formula  symmetry  functional  remark  net spin moment [Bohr magnetons per atom]
Cu₂F₂H₃KO₈P₂  No. 12  DFT-r2SCAN  -  0.00
HfK₈Nb₇O₂₄  No. 160  DFT-r2SCAN  the magnetic order is undecided  0.02
BiMg₅Pd₅Rh  No. 51  DFT-r2SCAN  -  0.00
Ba₂CaLi₂N₆Si₂Sr  No. 15  DFT-r2SCAN  -  0.00
Ag₂Lu₄Na₃O₁₀Y  No. 166  DFT-r2SCAN  -  0.00
Sr4PtBO3N  P4/nmm  r2SCAN+rVV10  -  0.00
CuSe  P-3m1  DFT-r2SCAN  -  0.00
Mn2Co8Ru10B  R-3m  DFT-r2SCAN  -  0.00